Task: estimate the Boltzmann equation in r2SCAN result for InScO<sub>3</sub> (space group R-3, #148).
Answer: fractional contribution of intermode tunnelling to κ<sub>ph</sub> at T = 300 K from the phonon Boltzmann equation in r2SCAN 2.94 %, ratio of largest to smallest principal lattice thermal conductivity at 300 K from the phonon Boltzmann equation at the r²SCAN level 1.04, lowest principal lattice thermal conductivity at 300 K from the phonon Boltzmann equation with r2SCAN force constants 11.16 W/mK, mean relative phonon linewidth at 300 K (BTE, r2SCAN) 1.71 % and BTE-calculated mean phonon thermal conductivity κ<sub>ph</sub> at 300 K using the r²SCAN functional 11.43 W/mK

Task: estimate the Boltzmann equation in r2SCAN result for full-Heusler TiRu<sub>2</sub>Si.
Answer: fractional contribution of intermode tunnelling to κ<sub>ph</sub> at T = 300 K from the phonon Boltzmann equation in r2SCAN 1.00 %, ratio of largest to smallest principal lattice thermal conductivity at 300 K from the phonon Boltzmann equation at the r²SCAN level 1.00, lowest principal lattice thermal conductivity at 300 K from the phonon Boltzmann equation with r2SCAN force constants 33.27 W/mK, mean relative phonon linewidth at 300 K (BTE, r2SCAN) 0.30 % and BTE-calculated mean phonon thermal conductivity κ<sub>ph</sub> at 300 K using the r²SCAN functional 33.27 W/mK